bare α-Al2O3(0001), surface Al atom (bonded to 3 O, and to C of the adsorbate; 0.4 Å above the adsorbate-free surface's top heavy atom) beside intact adsorbed AlMeCl2, coverage 0.73 per nm² by HSE06 ΔSCF on r2SCAN+rVV10 geometries (remark: its lab check passed, but had no case like this) -> ΔBE(Al 2p3/2) vs. the substrate peak 0.42 eV